{"formula": "Ga2 Se5", "sg": "I4/m, No. 87", "case": "temperature: 900, bands: hse06, carriers: holes, doping: 19", "xc": "AMSET without the carriers' screening of phonons (r2SCAN's bands fitted to HSE06's, with spin-orbit coupling)", "AMSET thermopower at 900 K for 10¹⁹ cm⁻³ hole doping [μV K⁻¹]": 569, "AMSET power factor S²σ at optimal hole doping at 900 K [μW/(cm K²)]": 12.3, "maximum p-type power factor along the best axis at 900 K from AMSET [μW/(cm K²)]": 15.2, "AMSET peak σS² along the most favorable axis divided by σS² along the least favorable axis at equal p-type doping and 900 K": 2.3, "dimensionless figure of merit at 900 K, optimized over hole concentration, for an assumed phonon thermal conductivity": 0.87}